* Zn2Pb3Te5 (space group I-4m2): B1WC computed band-gap energy 0.98 eV